Formula & Case & Theory & Remark & Barrier for the same area of wall without the defect [eV] \\
\hline
Gd-for-Hf substitution at the (110)-plane 180° ferroelectric domain wall in o-phase (Pca2_1) Hf$_{0.5}$Zr$_{0.5}$O$_{2}$ & with the tetragonal pattern reversed and the polar layers in register, cations ordered in planes that alternate along c, charge -1, defect at (0.5, 0.5, 0) of the non-polar parent's cell, one defect per 74 Å² of wall, wall moving with oxygen crossing the cation plane & PBEsol on r2SCAN+rVV10 geometries & not checked against measurements; depends on the cell's width & 0.256 \\
O in place of N at the 180° domain wall on (10-10) in wurtzite AlN & the zigzag inversion boundary IDB*, at +4% biaxial strain across the polar axis, charge +1, one defect per 94 Å² of wall, wall moving held flat & r2SCAN+rVV10 & not checked against measurements & 2.007 \\
missing O atom at the (010) 180° domain wall of ferroelectric orthorhombic HfO$_{2}$ (space group Pca2₁) & with the tetragonal pattern kept and the polar layers in register, at -1% biaxial strain across the polar axis, charge +2, defect at (0.25, 0.75, 0.25) of the non-polar parent's cell, 3-fold O site, one defect per 53 Å² of wall, wall moving with oxygen staying in its cation tetrahedron & PBEsol on r2SCAN+rVV10 geometries & not checked against measurements & 0.182 \\
Hf_Al substitutional defect at the 180° DW on (10$\bar{1}$0) in wz-AlN & zigzag polarity inversion boundary (IDB*), +4% biaxial strain normal to [0001], defect charge +1 e, one defect for every 94 Å² of boundary, boundary forced to advance as a plane & HSE06 on r2SCAN+rVV10 geometries & not checked against measurements & 1.975 \\
Al substituting for Hf paired with an O vacancy at the 180° domain wall on (010) in polar orthorhombic (Pca2₁) HfO$_{2}$ & tetragonal order retained and polar layers in registry across the DW, defect charge +1, sites (0, 0, 0) and (0.25, -0.25, 0.25) of the nonpolar reference cell, O site coordination 3, 1 pair/53 Å² of DW, DW propagation by intra-tetrahedral O displacement & HSE06 on r2SCAN+rVV10 geometries & not checked against measurements & 0.254 \\
Si_Al substitutional defect at the 180° DW on (21$\bar{3}$0) in wz-AlN & kinked IDB* (one kink per 2½ cells) advancing by kink motion, +2% biaxial strain in the plane normal to the polar axis, defect charge +1, wall area per defect 82 Å² & r2SCAN on r2SCAN+rVV10 geometries & not checked against measurements & 0.843 \\
N substituting for O at a (011)-oriented head-to-tail 90° domain wall in ferroelectric orthorhombic Hf$_{0.5}$Zr$_{0.5}$O$_{2}$ (Pca21) & a twin that exchanges b and c, by the operation (a,c,b), cations ordered in planes that alternate along a, charge -1, defect at (0.25, 0.75, 0.75) of the non-polar parent's cell, 3-fold O site, one defect per 75 Å² of wall, wall moving with oxygen staying in its cation tetrahedron & r2SCAN+rVV10 & not checked against measurements & 0.067 \\
Y-for-Hf substitution at the (010)-plane 180° ferroelectric domain wall in o-phase (Pca2_1) HfO$_{2}$ & with the tetragonal pattern reversed and the polar layers in register, which is locally Pbca, charge -1, defect at (0, 0, 0) of the non-polar parent's cell, one defect per 53 Å² of wall, wall moving with oxygen staying in its cation tetrahedron & r2SCAN+rVV10 & not checked against measurements & 2.124 \\